DFT results

According to r2SCAN+rVV10 with HSE06 band edges, R-3 BaSnF6(11-20) on R-3m Bi2Se3(0001) has a valence offset (film less substrate) of -5.35 eV.

At the r2SCAN+rVV10 with HSE06 band edges level, I-42d MgSiAs2(001) on R-3m NaScO2(10-11) shows a valence offset (film less substrate) of 2.25 eV and a conduction offset (film less substrate) of -1.78 eV.

At the r2SCAN+rVV10 with HSE06 band edges level, P43212 ZnP2(001) on Pcca BiGaO3(100) shows a valence offset (film less substrate) of 1.71 eV and a conduction offset (film less substrate) of 0.90 eV.

At the r2SCAN+rVV10 with HSE06 band edges level, cubic CeO2 (111)/marcasite-type OsSb2 (010) shows a valence offset (film less substrate) of -1.81 eV and a conduction offset (film less substrate) of 0.78 eV.